First-principles data

HLE17 run on HfTiAsP [P63mc], neutral Ti vacancy, 32-atom cell finished: density of states within about 0.4 eV of the Fermi level = 0.499 states/eV per atom
HLE17 run on cubic Ta3Cu intermetallic [Pm-3n], neutral point defect Ta_Cu, 32-atom cell finished: density of states within about 0.4 eV of the Fermi level = 1.037 states/eV per atom
r²SCAN run on As8Se3 [R-3m], S substituting for Se (6-fold site), 1 in 12 finished: density of states within about 0.4 eV of the Fermi level = 0.102 states/eV per atom
HSEsol+SOC run on ScPdZn4 [F-43m], neutral Zn vacancy, 24-atom cell (remark: doubtful) finished: density of states within about 0.4 eV of the Fermi level = 0.444 states/eV per atom
WC run on L12 Al3Ti finished: density of states within about 0.4 eV of the Fermi level = 0.575 states/eV per atom
r²SCAN run on CoGaGe [Pnma], As substituting for Ge, 12.5% As finished: density of states within about 0.4 eV of the Fermi level = 0.557 states/eV per atom
r²SCAN run on Nb3Au2 [I4/mmm], Cr substituting for Nb (next to 5 Au and 9 Nb), 1 in 15 finished: density of states within about 0.4 eV of the Fermi level = 0.631 states/eV per atom, spin polarisation near the Fermi level = -1.85 %, net spin moment of the cell = 2.555 μB, largest spin moment on one atom = 3.347 μB
GGA-PBEsol run on cubic CmO2 [Fm-3m], point defect N_O, 1 in 16 (remark: doubtful) finished: density of states within about 0.4 eV of the Fermi level = 0.608 states/eV per atom, spin polarisation near the Fermi level = 100 %